amorphous Si3N4 with 4.3×10¹⁴ cm⁻² NH2 and 4.3×10¹⁴ cm⁻² NH, MoCl5 adsorbed on a full inhibitor layer of phenol (bound by phenol → C6H5O* + H*; 1.7 per nm²), 1.16 nm² cell, gas at 10 Pa | transition-state theory on HSE06-D3(BJ)//r2SCAN+rVV10 (remark: not checked against measurements; one patch of a glass that a learned potential made; the slab has a lower form; with estimated vibrations) | base-10 logarithm of the equilibrium fractional coverage of the intact adsorbate at 400 °C, without reactions: -2.3
amorphous HfO2 with 6.7 OH per nm², reaction O-H* + ZrCl4 → O-ZrCl3* + HCl at a full inhibitor layer of (dimethylamino)trimethylsilane (bound by SiMe3(NMe2) + H* → SiC3H9* + C2H7N; 2.5 per nm²), 1.19 nm² cell, gas at 10 Pa | transition-state theory on HSE06-D3(BJ)//r2SCAN+rVV10 (remark: not checked against measurements; one patch of a glass that a learned potential made; with estimated vibrations) | log10 of the net turnover frequency in s⁻¹ at 150 °C, neglecting competing reactions: 1.8 | log10 of the net turnover frequency in s⁻¹ at 250 °C, neglecting competing reactions: 3.1 | log10 of the net turnover frequency in s⁻¹ at 350 °C, neglecting competing reactions: 2.4
a-MoO3 surface (4.1 OH nm⁻²) representing the native oxide of molybdenum, reaction O-H* + Hf(NMe2)4 → O-Hf(NMe2)3* + HNMe2 (Hf(NMe2)4 = tetrakis(dimethylamido)hafnium) at a full inhibitor layer of bis(dimethylamino)dimethylsilane (bound by SiMe2(NMe2)2 + H* → SiC4H12N* + C2H7N; 2.0 per nm²), less one molecule per cell,, 1.46 nm² cell, gas at 10 Pa | transition-state theory on rev-vdW-DF2//r2SCAN+rVV10 (remark: not checked against measurements; from a constrained structure, not a true saddle; its electronic state is in doubt; one patch of a glass that a learned potential made; with estimated vibrations) | Arrhenius activation energy referenced to the adsorbed state at 250 °C: 0.33 eV | log10 of the first-order rate constant for reaction of the adsorbed species, in s⁻¹, at 250 °C: 10.4 | log10 kr (reverse reaction, kr in s⁻¹) at 250 °C: 1.6 | decadic logarithm of the reaction probability per incident molecule at 250 °C: 0.0
native-oxide model for ruthenium consisting of a disordered RuO2 layer on Ru(0001) with 3.8 OH per square nanometre, tetrakis(dimethylamido)hafnium adsorbed on a full inhibitor layer of bis(dimethylamino)dimethylsilane (bound by SiMe2(NMe2)2 + H* → SiC4H12N* + C2H7N; 1.9 per nm²), less one molecule per cell,, 1.57 nm² cell | transition-state theory on rev-vdW-DF2//r2SCAN+rVV10 (remark: not checked against measurements; its electronic state is in doubt; one patch of a glass that a learned potential made; with estimated vibrations) | Arrhenius parameter Ea of molecular desorption at 250 °C: 1.56 eV | log10 of the first-order rate constant for molecular desorption in s⁻¹ at 150 °C: 3.6 | log10 of the first-order rate constant for molecular desorption in s⁻¹ at 250 °C: 7.2 | log10 of the first-order rate constant for molecular desorption in s⁻¹ at 350 °C: 9.6
bare W(110) surface, reaction [C8H17S]* + HfCp(NMe2)3 → NMe2* + [C8H17S]Hf(C5H5)(NMe2)2 (HfCp(NMe2)3 = (cyclopentadienyl)tris(dimethylamido)hafnium) at a full inhibitor layer of 1-octanethiol (bound by OctSH → C8H17S* + ½ H2; 6.1 per nm²), 1.48 nm² cell, gas at 10 Pa | transition-state theory on rev-vdW-DF2//r2SCAN+rVV10 (remark: not checked against measurements; an inhibitor lifts off the surface, over an unknown barrier; from a constrained structure, not a true saddle; with estimated vibrations) | Arrhenius activation energy referenced to the adsorbed state at 250 °C: 10.59 eV | log10 of the first-order rate constant for reaction of the adsorbed species, in s⁻¹, at 250 °C: -93.8 | decadic logarithm of the reaction probability per incident molecule at 250 °C: -109.8
amorphous SiO2 surface bearing 4.1 OH groups per nm², reaction O-[C3H9Si]* + GaMe3 → O-GaMe2* + [C3H9Si]Me (GaMe3 = trimethylgallium) at a full inhibitor layer of (dimethylamino)trimethylsilane (bound by SiMe3(NMe2) + H* → SiC3H9* + C2H7N; 2.8 per nm²), less one molecule per cell,, 1.45 nm² cell | HSE06-D3(BJ)//r2SCAN+rVV10 (remark: not checked against measurements; includes a rearrangement of the surface; one patch of a glass that a learned potential made; the slab has a lower form) | ΔE, separated reactants → adsorbed products: -0.17 eV | ΔEr for non-interacting reactants going to non-interacting products: 0.09 eV
bare Cu(111) surface, reaction TiI4 → TiI3* + I* at a full inhibitor layer of aniline (bound by aniline → C6H6N* + ½ H2; 5.4 per nm²), less one molecule per cell,, 1.48 nm² cell | r2SCAN+rVV10 | dTS(Ti–I), reacting atoms: 2.99 Å | dTS(I–Cu), reacting atoms: 3.64 Å
bare Si-Co-Si-terminated CoSi2(111) surface, full inhibitor layer of aniline (bound by aniline → C6H6N* + H*), 1.10 nm² cell, 3.6 molecules per nm² | rev-vdW-DF2//r2SCAN+rVV10 (remark: r2SCAN+rVV10 missed its lab check on layers' densities and losses) | mean ΔEr per molecule: -1.32 eV
Ge(100) (2×1) reconstructed surface with every dimer atom capped by one H, reaction Ge-H* + PH2(tBu) → Ge-PH(tBu)* + H2 (PH2(tBu) = (tert-butyl)phosphine), 1.28 nm² cell | r2SCAN+rVV10 (remark: this method missed its lab check on barriers) | activation barrier from the adsorbed state: 1.90 eV | energy of the transition state with respect to the separated reactants: 1.55 eV
bare Ru(0001) surface, reaction Ru(acac)3 → C15H20O6Ru* + H* (by C-H scission; Ru(acac)3 = tris(acetylacetonato)ruthenium) at a full inhibitor layer of butanethiol (bound by BuSH → C4H9S* + ½ H2; 5.7 per nm²), 1.57 nm² cell, gas at 10 Pa | transition-state theory on optB88-vdW//r2SCAN+rVV10 (remark: not checked against measurements; a surface atom is drawn up, over an unknown barrier; from a constrained structure, not a true saddle; with estimated vibrations) | Arrhenius activation energy referenced to the adsorbed state at 250 °C: 3.71 eV | log10 of the first-order rate constant for reaction of the adsorbed species, in s⁻¹, at 250 °C: -26.8 | decadic logarithm of the reaction probability per incident molecule at 250 °C: -37.5
Si0.5Ge0.5(100), with OH on each dimer's Si and H on its Ge, on alternate sides of the row, reaction O-[C3H9Si]* + Ru(EtCp)2 → O-Ru(EtCp)* + [C3H9Si]EtCp (Ru(EtCp)2 = bis(ethylcyclopentadienyl)ruthenium) at a full inhibitor layer of (dimethylamino)trimethylsilane (bound by SiMe3(NMe2) + H* → SiC3H9* + C2H7N; 3.3 per nm²), 1.22 nm² cell, gas at 10 Pa | transition-state theory on r2SCAN+rVV10 (remark: not checked against measurements; from a constrained structure, not a true saddle; one random arrangement of the alloy; with estimated vibrations) | lg(A/s⁻¹) for the forward reaction of the adsorbed reactant, T = 250 °C: 13.5 | log10 of the first-order rate constant for reaction of the adsorbed species, in s⁻¹, at 250 °C: -51.5
pristine TiN(100), reaction [C8H17S]* + Ru(EtCp)2 → EtCp* + [C8H17S]Ru(EtCp) (Ru(EtCp)2 = bis(ethylcyclopentadienyl)ruthenium) at a full inhibitor layer of 1-octanethiol (bound by OctSH → C8H17S* + ½ H2; 5.6 per nm²), 1.78 nm² cell | optB88-vdW//r2SCAN+rVV10 (remark: not checked against measurements; from a constrained structure, not a true saddle; its electronic state is in doubt) | activation barrier from the adsorbed state: 13.44 eV